DFT results

Formula	Space group	System	Method	Remark	Result
double perovskite Ba$_{2}$MoNiO$_{6}$	-	-	DFT-PBE	-	heat of formation -2.2 eV atom⁻¹
Cs2MnBr5	P4/mmm	transition: Néel	r²SCAN linear response, Monte Carlo	-	antiferromagnetic ordering temperature T_N from linear-response exchange parameters 71 K
Ni$_{2}$Te (nickel telluride)	Cmcm	-	r²SCAN+rVV10	the magnetic order is undecided	maximum on-site magnetic moment 0.53 μB; magnetisation μ$_{0M}$ 0.00 T; magnitude of the spin polarization at the Fermi level 0.0 %; magnetic energy difference ΔE = E$_{other}$ − E$_{FM}$ (lowest-energy other order) -1.3 meV per magnetic atom
Zr-Ni-Sn compound Zr$_{6}$NiSn$_{2}$	P-62m	-	DFT-r2SCAN	-	volumetric mass density 7.23 g/cm3; decomposition energy (negative if stable) -6 meV per atom; cohesive energy E$_{c}$ 5.52 eV atom⁻¹; total DOS at the Fermi energy 0.82 per eV per atom
LiSrC2N	P1	no spin	DFT-r2SCAN	-	heat of formation -0.5 eV atom⁻¹
YPd3B2	P6/mmm	-	DFT-r2SCAN	the magnetic order is undecided	maximum on-site magnetic moment 0.15 μB; magnetisation μ$_{0M}$ 0.00 T; magnitude of the spin polarization at the Fermi level 0.0 %; magnetic energy difference ΔE = E$_{other}$ − E$_{FM}$ (lowest-energy other order) -2 meV per magnetic atom
YFeN$_{2}$ (yttrium iron nitride)	P4/mmm	-	DFT-r2SCAN	-	volumetric mass density 6.15 g/cm3; cohesive energy E$_{c}$ 5.60 eV atom⁻¹; total DOS at the Fermi energy 0.075 per eV per atom
GdOSbZn	P4/nmm	-	DFT-r2SCAN	-	magnetization M 0.0 μB per atom
SnF$_{4}$ (tin(IV) fluoride)	C2/c	-	DFT-PBE	-	magnetization M 0.0 μB per atom
MgBe4CN2	R-3m	-	DFT-PBE	-	bulk modulus B 188 GPa
Gd-Au-Sn compound GdAuSn	P6$_{3}$mc	-	DFT-r2SCAN	-	calculated band gap 0.0 eV
K$_{3}$Bi$_{2}$Cl$_{9}$ (potassium bismuth chloride)	P321	-	r²SCAN+rVV10	-	volumetric mass density 3.14 g/cm3; decomposition energy (negative if stable) 67 meV per atom; cohesive energy E$_{c}$ 3.09 eV atom⁻¹
BH$_{4}$KO$_{4}$	I4cm	-	r²SCAN+rVV10	-	heat of formation -1.7 eV atom⁻¹
AsCo$_{4}$GeTi$_{2}$	P4/mmm	-	DFT-r2SCAN	-	maximum on-site magnetic moment 1.31 μB; magnetisation μ$_{0M}$ 0.59 T; magnitude of the spin polarization at the Fermi level 99 %; magnetic energy difference ΔE = E$_{other}$ − E$_{FM}$ (lowest-energy other order) 137 meV per magnetic atom
Cl$_{2}$I$_{2}$Ta	Immm	-	evGW0 from r²SCAN	-	lowest direct quasiparticle bandgap at the evGW₀ level 2.49 eV
AlCsO$_{4}$Si	P6$_{3}$	-	r²SCAN+rVV10	-	magnetization M 0.0 μB per atom